O vacancy with added H near the amorphous SiO2/amorphous InGaZnO4 interface (3.1 Å into the amorphous InGaZnO4 from interface 2) was studied in HSE06 hybrid DFT (remark: one site in one model; one charge is only metastable; the glass itself may hold the carrier; the passivant doesn't stay bonded at the defect; an unsure charge correction; its depth differs with its charge; this method missed its lab check), where its +3/+2 trap level above the valence band edge of amorphous InGaZnO4 equals 2.63 eV.
C replacing O near the interface of an amorphous Al2O3 layer on amorphous InGaZnO4 (3.5 Å into the amorphous InGaZnO4 from interface 2) was studied in HISS (remark: one site in one model; the glass itself may hold the carrier; a nearby site is lower; a lower state of another sort isn't counted; includes a wider rearrangement of the stack; an unsure charge correction; the same calculation in HSE06 missed its lab check), where its +6/+4 trap level above the valence band edge of amorphous InGaZnO4 equals 3.17 eV.